- cubic indium sesquioxide, Te_O, charge +1, spin 1/2, about C1 symmetry, nucleus: In with 6 O at 2.16 to 2.21 Å, 5.2 Å from the atom with the most spin: r²SCAN on HSE06 geometries (remark: this charge is never the stable one) ¹¹⁵In nuclear quadrupole coupling constant 140 MHz, local spin population from Voronoi analysis 0.003 electrons
- InGaZnO4 (P2/m), Li on Zn's site next to Mg on Zn's site, Ga and Zn ordered in rows, charge +1, spin 1, about Cs symmetry, nucleus: In with 6 O at 2.15 to 2.26 Å, 3.1 Å from the atom with the most spin, mean of 2 alike: DD-PBE0 on HSE06 geometries ¹¹⁵In nuclear quadrupole coupling constant 204 MHz, local spin population from Voronoi analysis -0.003 electrons